According to r2SCAN molecular dynamics, one impact of a neutral 25 eV H atom on structurally rearranged model of a-Si₃N₄ with F and NH species (polar angle 0°, aim 0.1 Å from highest Si, trajectory clearing F at 0.6 Å above the top by 0.69 Å and Si at 0.8 Å below the top by 0.10 Å, T_slab = 0 K) (remark: one trajectory, not a mean; a learned potential made the glass) has a max. recoil KE of any N slab atom of 0.58 eV, a max. recoil KE of any F slab atom of 0.66 eV and a max. recoil KE of any H slab atom of 0.11 eV.